First-principles data

Compound, Functional, Remark, Result
Al12Zr8.5Ti7.8Si7.1O64.7 glass, DFT (r2SCAN), a learned potential made the glass, dielectric constant κ (static) 12.5
"iron-cobalt-boron glass (57 at.% Fe, 16 at.% Co and 27 at.% B)", DFT (r2SCAN), a learned potential made the glass, mass density (ρ) 7.410 g/cm3; ⟨CN⟩ 12.1; average bond length 2.414 angstrom; ΔE_form -0.0180 eV atom⁻¹
"germanium-arsenic-tellurium-selenium glass (13 at.% Ge, 27 at.% As, 8 at.% Te and 52 at.% Se)", DFT (r2SCAN), a learned potential made the glass, dielectric constant κ (static) 10.7
Hf22.8Y7.3Si4.5O65.5 glass, DFT (r2SCAN), a learned potential made the glass, dielectric constant κ (static) 17.0
"germanium-arsenic-tellurium glass (25 at.% Ge, 16 at.% As and 59 at.% Te)", a learned potential, -, mass density (ρ) 5.211 g/cm3; atom density 29.77 atoms/nm³; ⟨r⟩ 2.752
Zr17.2Ta8.6Hf6.1O68.1 glass, DFT (r2SCAN), a learned potential made the glass, dielectric constant κ (static) 22.5
Si23.9Al15.3O40.7N20.1 glass, r²SCAN with HSE06's shift, a learned potential made the glass, computed Tauc bandgap Eg 5.61 eV; refractive index (633 nm) 1.746
"gallium-germanium-tellurium-sulfur glass (17 at.% Ga, 10 at.% Ge, 43 at.% Te and 30 at.% S)", r²SCAN+rVV10, a learned potential made the glass, mass density (ρ) 4.573 g/cm3; modulus of elasticity in tension 23.4 GPa; ⟨CN⟩ 2.78; average bond length 2.501 angstrom; ΔE_form -0.253 eV atom⁻¹